Calculated properties

[r²SCAN] an O vacancy with added 2 F near the interface of SiO2 on Si0.75Ge0.25(001) strained to Si, 0.4 Å into the amorphous SiO2 from interface 1 (remark: one site in one model; not checked against measurements): −ΔE for the capture of 2 free F atoms, with q = +2 before and after capture = 11.77 eV, −ΔE for the capture of 2 free F atoms, with q = 0 before and after capture = 10.39 eV, binding energy of 2 F atoms with respect to free atoms, positive for bound, Fermi level at the Si0.75Ge0.25 valence-band edge = 10.39 eV, energy to remove 2 F atoms to the free-atom limit, Fermi level at the Si0.75Ge0.25 midgap = 10.39 eV, binding energy of 2 F atoms with respect to free atoms, positive for bound, Fermi level at the Si0.75Ge0.25 conduction-band edge = 10.39 eV
[HSE06 ΔSCF] amorphous In3GaZn2O8 with an amorphous Al2O3 overlayer, O atom (bonded to 1 Ga at 1.91 Å, 1 Zn at 1.94 Å and 1 In at 2.24 Å; 3.0 Å from the defect's centre; 2.6 Å into the amorphous In3GaZn2O8 from the interface) at an O vacancy with added N (charge +1; 0.1 Å into the amorphous In3GaZn2O8 from the interface) in a stack (remark: atoms' shifts narrowly missed their lab check; one small model of the interface): ΔBE (O 1s, same atom, with defect minus without) = 0.23 eV
[HSE06 on r²SCAN+rVV10 geometries] antipolar o-Hf0.5Zr0.5O2 (Pbca) with 18.8% Cr cation substitution compensated by 4.69% vacancies on the O sublattice, σ = 0, single SQS configuration, Hf13Zr13Cr6O61 (remark: not checked against measurements): offset of the highest occupied level from that of the polar Pca2_1 phase, aligned at the anions = -0.22 eV, conduction band minimum relative to that of the polar Pca21 phase (aligned at the anions) = -0.83 eV
[HSE06 on r²SCAN geometries] non-crystalline In-Ga oxide of metal composition In:Ga = 1:1, In atom (bonded to 5 O; to 6 O without the defect; 2.70 Å from the defect) at an O vacancy (charge +2; the missing O was bonded to 3 In and 1 Ga; nearest metals In at 2.4 Å, In at 2.5 Å, Ga at 2.7 Å, In at 2.7 Å and Ga at 3.2 Å) (remark: such values missed their lab check, which had only other elements; a learned potential made the glass; the structure isn't a minimum in HSE06): ¹¹⁵In quadrupole coupling C_Q (eQV_zz/h) = -128 MHz
[r²SCAN+rVV10] adsorbate-free (0001) surface of the α polymorph of Al2O3, band of the Hf-Cl stretch of Cl bonded to Hf (mixed with the motion of the slab's own bonds; 2 modes per cell) at the reacting site before the step HfCl3* → HfCl2* + Cl* (earlier: HfCl4 dissociates at its bond to Cl), supercell cross-section 1.4 nm² (remark: other bonds also changed, which the equation doesn't show; less sure, as it couples to atoms that were held): relative contribution of the named vibration to the band = 42 %
[r²SCAN] Cu substituting for Al at the coincidence interface of RuAl(110) with Si-terminated 3C-SiC(111), A = 1.64 nm² per solute, coincidence lattice of 13:20 surface meshes, azimuthal rotation 16.1°, SiC strained by 0.8% and -1.3% (remark: not checked against measurements; an idealized interface, with no sites tried inside the SiC; the host has moments that may be an artifact): E_seg^FS, substitutional solute from bulk RuAl to the RuAl fracture surface (negative = bound) = -0.28 eV
[r²SCAN with HSE06 band edges] HfZrO4 (P-1), interstitial Ag, an ordered alloy, with the pure elements as reservoirs (remark: a lower state may be missing; not checked against measurements): formation energy with the Fermi level at midgap = 4.12 eV, thermodynamically stable charge state at EF = E_VBM + Eg/2 = 1 e
[rev-vdW-DF2] the reaction CoH(PF3)4* → CoH(PF3)3* + PF3* on Co/Si-terminated CoSi(100) precovered with 2.6 PF3 per nm², 1.56 nm² cell (remark: this method missed its lab check on clean surfaces' barriers; an earlier saddle may be higher): ETS − EIS, with the adsorbed reactant as initial state = 0.10 eV
[PBEsol ΔSCF on r²SCAN+rVV10 geometries] bare Cu(110) surface, surface Cu atom (bonded to 7 Cu, and to N of the adsorbate; 0.1 Å above the adsorbate-free surface's top heavy atom; one of 3 alike) beside the adsorbed product of the step N2H4 → NHNH2* + H* (N2H4 dissociates at a bond to H), at a coverage of 0.93/nm² (remark: the product may have lower forms): Cu 2p3/2 binding energy (referenced to the Fermi level, calibrated to one measured line) = 932.43 eV, EB(Cu 2p3/2) − EB(substrate Cu 2p3/2) = -0.38 eV
[r²SCAN] amorphous In-Ga-Zn oxide (In:Ga:Zn = 1:2:1), Ga atom (neighbours O at 1.84, 1.92 and 1.93 Å; nearest metal Ga at 2.85 Å; 3.09 Å from the defect) with the most spin in its sphere at an O vacancy holding one H (charge 0; as H on metal; the missing O was bonded to 1 In and 2 Ga; nearest metals Ga at 1.8 Å, Ga at 2.3 Å, Ga at 3.1 Å, In at 3.4 Å and Ga at 3.5 Å) (remark: not checked against measurements; a learned potential made the glass; this method's Ga and In couplings were 30 to 70% too small in two measured radicals; the isotropic part lacks core polarization; this form is never the stable one in HSE06): ⁶⁹Ga Fermi-contact hyperfine constant = 4035 MHz, principal hyperfine parameter Aii(⁶⁹Ga), smallest by absolute value = 3955 MHz, principal ⁶⁹Ga HFCC (middle in magnitude) = 3956 MHz, ⁶⁹Ga hyperfine principal value (largest in magnitude) = 4196 MHz
[r²SCAN] substitutional Ti–V_Al pair diffusion along the Σ3 (111)[1-10] symmetric tilt grain boundary in CsCl-type RhAl (remark: not checked against measurements): E_seg relative to the same defect in bulk RhAl (negative = bound) = -1.03 eV
[r²SCAN] gallium(III) antimonide (F-43m, no. 216), interstitial oxygen at the 30° Shockley partial with an antimony core, Burgers vector 1/6⟨112⟩, line along ⟨110⟩, glide plane (111), core structure: glide set, with its core atoms paired along the line, one defect per 17.3 Å of line: nearest-neighbor distance of O in bulk, q = 0 = 1.81 Å, Lowdin charge of O, bulk defect in charge state 0 = -0.79 e, ΔV_rel (bulk, q = 0) = 14.4 Å^3
[r²SCAN + Landauer transport] substitutional Zn on Ru sites at the Σ3 (111)[1-10] STGB in CsCl-structured RuAl, solute concentration per unit boundary area: 3.24 nm⁻² (remark: this method missed its lab check on pure metals' clean boundaries; may not be converged): additional specific resistance due to the solute = 0.59 fΩ m², RA product = 2.09 fΩ m², average reflection probability R = 74.4 %, area-normalized Landauer conductance = 0.3554 ×10¹⁵ S/m²
[r²SCAN] amorphous In-Ga-Zn-O (In:Ga:Zn = 2:1:3), 11 O atoms (those within 4 Å of the defect) at an O vacancy holding one H (charge +1; as H on metal; the missing O was bonded to 1 Ga and 2 Zn; nearest metals Ga at 1.8 Å, Zn at 1.9 Å, Zn at 2.1 Å, Zn at 2.9 Å and Ga at 3.3 Å) (remark: not checked against measurements; a learned potential made the glass; without the cell's charged background, about 0.2 eV higher per unit of positive charge): mean initial-state ΔEB(O 1s) relative to the same atoms with no defect = 0.12 eV
[r²SCAN+rVV10] α-cristobalite SiO2(101) with 4.9 single silanols per nm², band of the O-H stretch of OH bonded to Hf and Si (one mode per cell) at the reacting site before the step O-Hf(OMe)3* + H2O → O-Hf(OH)(OMe)2* + MeOH (earlier: Hf(OMe)4 monomer binds at O-H and loses OMe as MeOH), 1.6 nm² cell: d_avg of the bonds involved in the stretching mode = 0.969 Å, longitudinal interatomic force constant (Cartesian IFC) of the bond = 46.0 eV/Å²
[G0W0@ωB97X-D3(BJ)//ωB97X-D3(BJ)] gaseous MoF(NH2), name: amidofluoromolybdenum (remark: not checked against measurements): EB of occupied level 7 (numbered from the HOMO, degenerate levels grouped) = 13.4 eV, EB of occupied level 8 (numbered from the HOMO, degenerate levels grouped) = 13.9 eV, EB of occupied level 9 (numbered from the HOMO, degenerate levels grouped) = 14.1 eV, EB of occupied level 10 (numbered from the HOMO, degenerate levels grouped) = 14.7 eV, EB of occupied level 11 (numbered from the HOMO, degenerate levels grouped) = 15.0 eV, EB of occupied level 12 (numbered from the HOMO, degenerate levels grouped) = 16.6 eV
[r²SCAN] Zn2SnO4 (P4122) with Ga replacing 12.5% of the Zn atoms, i.e. 3.1×10²¹ Ga atoms per cm³, periodic supercell, dopant charge state q = 0, site next to 6 O, undoped r2SCAN cell parameters, site point group 2, SOC not included (remark: not checked against measurements; another form is close in energy, and other methods may prefer it; the valence band edge is ill-defined): doping-induced shift of the lowest VBM-derived level = -1.136 eV, spectral weight (SW) of the lowest of the levels split from the top of the valence band = 16 %, change in energy with doping of the next-to-lowest level arising from valence band edge splitting = -0.094 eV, spectral weight of the second-lowest sublevel of the split valence band edge = 49 %, shift of the third-lowest valence-band-edge sublevel upon doping = 0.050 eV, spectral weight of the third-lowest split valence-band-edge level = 26 %
[r²SCAN on r²SCAN+rVV10 geometries] Si(100)-(2×1), with one Br on each dimer atom, surface Br atom (bonded to Al of the adsorbate; 2.7 Å above the adsorbate-free surface's top heavy atom) beside reacted AlMe3 (split into C2H6AlBr (with Br from the slab, with no bond to the surface) and CH3 (on Si)), coverage 0.85 per nm² (remark: other products may be lower): Br Bader charge (ground state) = -0.79 e, final-state partial charge on Br from Bader analysis, including the charge of the core hole = 0.02 e
[LAK on r²SCAN geometries] amorphous In-Ga-Zn-O (In:Ga:Zn = 1:1:4), O atom (bonded to 1 In, 1 Ga and 2 Zn; 2.84 Å from the defect) at interstitial H (charge +1; as a hydroxyl; nearest metals Zn at 2.4 Å, Zn at 2.4 Å, Zn at 2.4 Å, Zn at 2.6 Å and In at 2.7 Å) (remark: such values missed their lab check; a learned potential made the glass; includes a lasting rearrangement of the glass): ¹⁷O quadrupolar coupling constant C_Q = 1.88 MHz
[r²SCAN-D4/SMD//B3LYP-D4] the aqueous cleavage of the Si-Cl bond of Si(SiH3)3-Cl (a cluster model of silicon after a halogen's etch) by F⁻, 6 further explicit waters, etchant at 1 mol/L, associative path (remark: this method missed its lab check; the change with temperature is unreliable; rough, as its top isn't a saddle): log10 k (Eyring, per bond, k in s⁻¹, 80 °C, 1 M etchant) = 7.7
[r²SCAN] titania (I41/amd, no. 141), anatase, (010)[100] shear, remaining stresses relaxed to zero (remark: past the first instability in r2SCAN): relative volume change at 17.5% shear strain = -0.2 %, relative volume change at 21% shear strain = -0.2 %, relative volume change at 24.5% shear strain = -0.1 %, relative volume change at 28% shear strain = 0.0 %, relative volume change at 31.5% shear strain = 0.2 %, relative volume change at 35% shear strain = 0.5 %
[r²SCAN+rVV10] wurtzite polymorph of ZnO with S substituting for 4.17 of every 100 anions, mechanically free, Zn48O46S2 cell, lowest of the unconstrained pathways found for reversing the polarization of 48 formula units (remark: not checked against measurements): ferroelectric switching energy barrier = 64.3 meV per formula unit
[optB86b-vdW on r²SCAN geometries] dipalladium silicide (P-62m, no. 189), vacancy-mediated Sn diffusion, Pd-site substitutional–vacancy pair, vacancy also on the Pd site (remark: the same calculation in r2SCAN missed its lab check; an upper bound): activation energy of diffusion at a fixed vacancy concentration = 0.99 eV
[LDA] antipolar o-HfO2 (Pbca) with 6.25% Y cation substitution compensated by 1.56% vacancies on the O sublattice, epitaxial constraint: polar phase (111), biaxial strain 0%, orientation of lowest energy for this phase, 1 SQS, Hf30Y2O63 (remark: not checked against measurements): calculated band-gap energy (counting any defect levels) = 3.87 eV
[HISS] rutile germanium oxide (P42/mnm, no. 136), Cr on the Ge site (Cr_Ge), spin magnetic moments of 2 and 3 μB in charge states 0 and -1, respectively (remark: such values missed their lab check): vertical luminescence energy for conduction-band electron capture, initial defect charge 0 = 2.38 eV, optical ionization energy (vertical) for electron detrapping from charge -1 = 4.31 eV, vertical transition energy for radiative hole capture, initial charge state -1 = 0.73 eV, Franck-Condon photoionization energy for hole release from charge 0 = 2.66 eV
[r²SCAN] zinc(II) selenide, selenium–zinc divacancy (V_Se–V_Zn), charge -2, atom: Se with 3 Zn at 2.38 to 2.39 Å, 2.3 Å from the defect: net Bader charge on Se in the ground state = -0.76 e, change in Se Bader charge relative to the perfect crystal = 0.04 e
[HSE06 ΔSCF] SiO2 on 4H-SiC(1-100), C atom (bonded to 3 Si at 1.78 to 1.80 Å; 3.3 Å from the defect's centre; 1.2 Å into the 4H-SiC from the interface) at interstitial C (charge 0; 1.1 Å into the amorphous SiO2 from the interface) in a stack (remark: atoms' shifts narrowly missed their lab check; one small model of the interface): ΔBE (C 1s, same atom, with defect minus without) = -3.26 eV
[PBEsol on HSE06 geometries] 3C-carborundum, Fe on the Si site (Fe_Si), 3C polytype, charge +2, spin 1, about Td symmetry, nucleus: Si with 4 C at 1.88 to 1.90 Å, 6.17 Å from the atom with the most spin, mean of 12 alike (remark: may be spin-contaminated): integrated spin magnetization in the atom's Voronoi volume = 0.001 electrons
[LAK on r²SCAN geometries] amorphous In-Ga-Zn-O (In:Ga:Zn = 1:3:6), O atom (bonded to 2 Ga and 1 Zn; 3.76 Å from the defect) at interstitial H (charge -1; as a hydroxyl; nearest metals Ga at 2.5 Å, Zn at 2.7 Å, Ga at 2.8 Å, Zn at 2.9 Å and In at 2.9 Å) (remark: such values missed their lab check; a learned potential made the glass; metals trap two of the electrons, and in HSE06 such forms are almost never as stable as charge +1; includes a lasting rearrangement of the glass; the sign means little, as η is near 1): ¹⁷O quadrupolar coupling constant C_Q = 4.72 MHz
[r²SCAN] amorphous InGaZnO4 with a low mass density of 5.24 g cm⁻³, O atom (neighbours Zn at 1.90 Å (which has 4 O), In at 2.03 Å (5 O), In at 2.12 Å (3 O); 3.9 Å from the defect) at an O vacancy holding one H (charge 0; as H on metal; the missing O was bonded to 2 Ga and 1 Zn; nearest metals Ga at 1.8 Å, Ga at 1.8 Å, In at 3.0 Å, Zn at 3.1 Å and Zn at 4.0 Å) (remark: not checked against measurements; a learned potential made the glass; this form is never the stable one in HSE06): oxygen-17 isotropic hyperfine coupling (HFC) = -56.7 MHz, principal value of A(¹⁷O) with the smallest magnitude = -45.6 MHz, intermediate-magnitude principal component of the oxygen-17 hyperfine interaction = -46.2 MHz, ¹⁷O hyperfine coupling Azz (largest-magnitude principal value) = -78.4 MHz
[HSE06 on r²SCAN geometries] an extra Ni atom in amorphous TiSi2O6, charge 0, mean over cells (remark: not checked against measurements; a learned potential made the glass; an electronic state is unsure): migration energy barrier to a distance of 10 Å, referenced to the lowest site = 1.40 eV
[optB88-vdW//rev-vdW-DF2] the reaction Co(iPr-amd)2* → Co(iPr-amd)* + iPr-amd* on Si-terminated CoSi2(111) precovered with 5.4 Cl per nm², 1.49 nm² cell, iPr-amd: N,N'-diisopropylacetamidinate (remark: the same calculation in rev-vdW-DF2 missed its lab check on clean surfaces' barriers; a lower path may have been missed): energy of the activated complex relative to the reactant in the gas phase = -0.55 eV